CoNiSi₂ in Pmm2 | PBE | density of states N(E) averaged over approximately EF ± 0.2 eV 0.373 states/eV per atom | ⟨vF⟩ 3.915 10⁵ m/s | spin polarisation of the electronic states near the Fermi level -22.15 % | largest single-site spin moment (m_max) 0.303 Bohr magnetons
indium metal(311) surface in Fm3̄m, 9.7 Å thin film | PBE | density of states N(E) averaged over approximately EF ± 0.2 eV 0.439 states/eV per atom
Al₂Cu in C2/m | PBEsol | density of states N(E) averaged over approximately EF ± 0.2 eV 0.307 states/eV per atom
Heusler TiAlRu2 in Fm-3m, (110) surface, 6.4 Å film | PBE | density of states N(E) averaged over approximately EF ± 0.2 eV 0.658 states/eV per atom
FeMoSi₂(001) surface in P2₁, 14.0 Å thin film | PBE | density of states N(E) averaged over approximately EF ± 0.2 eV 0.840 states/eV per atom | spin polarisation of the electronic states near the Fermi level -12.45 % | largest single-site spin moment (m_max) 1.525 Bohr magnetons
Ti₂Cu(100) surface in I4/mmm, 7.2 Å thin film | vdW-DF-C09 | density of states N(E) averaged over approximately EF ± 0.2 eV 1.193 states/eV per atom
NiCoS₂(101̄0) surface in P3̄m1, 5.8 Å thin film | LDA | density of states N(E) averaged over approximately EF ± 0.2 eV 0.883 states/eV per atom
CoNi₂Si₆(001) surface in Immm, 11.4 Å thin film | r2SCAN | density of states N(E) averaged over approximately EF ± 0.2 eV 0.203 states/eV per atom